DFT results

Within r²SCAN+SOC, hole carriers in BaAgAuGeSe4 (C2) (remark: The undoped crystal's own electrons and holes change the coefficient by 10 μV/K or more up to 10¹⁸ per cm³ at 600 K and up to 10¹⁹ at 900 K, and the second set's often at heavier doping and lower temperature too. Those values hang on the gap, and on giving electrons and holes the same relaxation time. r2SCAN usually makes a gap too narrow. HSE06 gives these bands a gap of 0.81 eV) is found to have a max. power factor/τ (T = 300 K) of 3.0 ×10¹⁰ W/(m K² s), a max. power factor/τ (T = 600 K) of 8.0 ×10¹⁰ W/(m K² s) and a max. power factor/τ (T = 900 K) of 14 ×10¹⁰ W/(m K² s).

Hole carriers in BaLaCuTeSe2 (Cmcm) was studied in HSE06+SOC, where its maximum PF/τ at 300 K with a Seebeck coefficient of at least 100 μV/K in magnitude equals 4.2 ×10¹⁰ W/(m K² s).

Within HSE06+SOC, electrons in the conduction band of LiYbAlF6 (P-31c) is found to have a maximum PF/τ at 600 K with a Seebeck coefficient of at least 100 μV/K in magnitude of 9.1 ×10¹⁰ W/(m K² s).

Within r²SCAN+SOC, holes in ZnAl2Te3Se (P1) is found to have a maximum PF/τ at 300 K with a Seebeck coefficient of at least 100 μV/K in magnitude of 8.0 ×10¹⁰ W/(m K² s).